Formula, Symmetry, Method, Bulk modulus [GPa]
beta′-Mg9Si5, -, r²SCAN, 62
LiAg2Sn, P63/mmc, r²SCAN, 65
tetragonal HfTiSb, I4/mmm, r²SCAN, 128
triclinic Sn7Ge16RuO48, P1, r²SCAN, 75
double perovskite LiBa2ReO6, Fm-3m, r²SCAN, 94
CaNi6Ge4, P-6m2, r²SCAN, 152
tetragonal VBe4, I4/mmm, r²SCAN, 141
CaNi3Al2, P6/mmm, r2SCAN+rVV10, 118
KNa2ErI6, C2, r2SCAN+rVV10, 12
monoclinic Ca3Ga2P4, C2/c, r²SCAN, 61
tetragonal Sm5Ir3, P4/ncc, r²SCAN, 81
orthorhombic SrNiF4, Cmc2_1, r²SCAN, 77